Computed values

Calculations on H3O⁺-mediated hydrolysis of the Si–O bond of SiF3-OH in water (microsolvated by 3 extra waters, 1 mol/L etchant, associative route) with LC-ωPBE-D3(BJ)/SMD//B3LYP-D4 (remark: this method missed its lab check; probably too high, as the hydronium must stay beside the bond) yield an effective activation Gibbs energy at 25 °C (maximum rise above the lowest preceding minimum, reactants included) of 67.3 kJ/mol and a log10 of the per-bond transition state theory rate in s⁻¹ at 25 °C in 1 M etchant of 1.0.
Calculations on Si-N bond breaking by H2O, with assistance from H3PO4, in the water-solvated Si(NH2)3-NHSi(CH3)3 cluster model of SiCN (microsolvated by 3 extra waters, 1 mol/L etchant, associative route) with PBE0-D3(BJ)/SMD//B3LYP-D4 (remark: this method missed its lab check; the vibrations don't confirm a saddle; probably overstates the barrier, as another protonated group would leave first; ωB97M-V's Si-N barriers are far below those from measured etch rates) yield a ΔG‡(25 °C, largest rise from reactants or any earlier minimum, incl. off-path) of 89.8 kJ/mol and a log10 of the per-bond transition state theory rate in s⁻¹ at 25 °C in 1 M etchant of -2.9.
With LC-ωPBE-D3(BJ)/SMD//B3LYP-D4, we obtain for the wet-etch step in which aqueous F⁻ breaks the Si-Cl bond of SiH(SiH3)2-Cl (a model cluster for silicon previously etched with a halogen) (3 extra explicit H2O, [etchant] = 1 M, associative alternative to the lowest pathway found) (remark: this method missed its lab check; rough, as a constrained structure stands in for a saddle) an effective activation Gibbs energy at 25 °C (maximum rise above the lowest preceding minimum, reactants included) of 36.6 kJ/mol.
With DLPNO-CCSD(T)/CBS//B3LYP-D4 plus ωB97M-V/SMD solvation, we obtain for the aqueous Ge(OH)3-SiH3 + OH⁻ reaction (Ge–Si cleavage, SiGe cluster model) (microsolvated by 3 extra waters, 1 mol/L etchant, associative route) (remark: this method missed its lab check; ωB97M-V's barriers for Ge and SiGe are far above those from measured etch rates) an effective activation Gibbs energy at 25 °C (maximum rise above the lowest preceding minimum, reactants included) of 86.6 kJ/mol and a log10 of the per-bond transition state theory rate in s⁻¹ at 25 °C in 1 M etchant of -2.4.
Calculations on the aqueous cleavage of the Si-O bond of Si(C3H7)(OH)2-OSiH3 (a cluster model of a low-k film or a silane's monolayer) by water (helped by H3PO4) (microsolvated by 3 extra waters, 1 mol/L etchant, associative route) with ωB97M-V/C-PCM//B3LYP-D4 (remark: this method missed its lab check) yield an effective activation Gibbs energy at 25 °C (maximum rise above the lowest preceding minimum, reactants included) of 93.7 kJ/mol and a log10 of the per-bond transition state theory rate in s⁻¹ at 25 °C in 1 M etchant of -3.6.
With LC-ωPBE-D3(BJ)/SMD//B3LYP-D4, we obtain for the aqueous oxidation of the Si-H bond of Si(AsH2)(SiH3)(OH)-H (a cluster model of silicon with arsenic) by peracetic acid (3 further explicit waters, etchant at 1 mol/L, an alternative to the lowest path found, multistep oxidation) (remark: this method missed its lab check) an effective activation Gibbs energy at 25 °C (maximum rise above the lowest preceding minimum, reactants included) of 134.3 kJ/mol.
Calculations on the aqueous cleavage of the Si-O bond of Si(CH2NH2)(OH)2-OSiH3 (a cluster model of a low-k film or a silane's monolayer) by HF with H3O⁺ (reactants plus 3 explicit H2O, preformed etchant complex conc. 1 M, associative mechanism) with ωB97M-V/SMD//B3LYP-D4 (remark: this method missed its lab check) yield an effective activation Gibbs energy at 25 °C (maximum rise above the lowest preceding minimum, reactants included) of 22.3 kJ/mol and a log₁₀(k_TST/s⁻¹) per bond (25 °C, [preassociated etchant] = 1 M) of 8.9.
Calculations on Si–Si bond oxidation by H2O2 in water (SiH2(OH)-Si(GeH3)3 cluster model of SiGe) (with 3 extra water molecules treated explicitly, 1 mol L⁻¹ etchant, oxidation via a multistep mechanism) with PBE0-D3(BJ)/SMD//B3LYP-D4 (remark: this method missed its lab check) yield an effective activation Gibbs energy at 25 °C (maximum rise above the lowest preceding minimum, reactants included) of 84.9 kJ/mol and a log10 of the per-bond transition state theory rate in s⁻¹ at 25 °C in 1 M etchant of -2.1.